Simulation summary

[r²SCAN] TaAsTe (Immm, no. 71), (001)-oriented surface, d_slab = 6.4 Å: E_surf = 1.1 J m-2
[r²SCAN] Pt2Ni12Si7 (P-6, no. 174), neutral Vac_Si center (site 1 of 3), supercell of 42 atoms: density of states N(E) averaged over approximately EF ± 0.4 eV = 0.505 states/eV per atom
[vdW-DF-cx] YCuPbS3 (Pnma, no. 62), Sn_Pb center, 1/8 substitution (remark: doubtful: it includes the strain energy of another functional's geometry): substitutional energy = 0.4 eV
[r²SCAN] MnCo4Ni8 (C2/m): density of states N(E) averaged over approximately EF ± 0.4 eV = 0.923 states/eV per atom, DOS spin polarization near EF = -67.58 %, largest on-site spin moment = 3.485 μ_B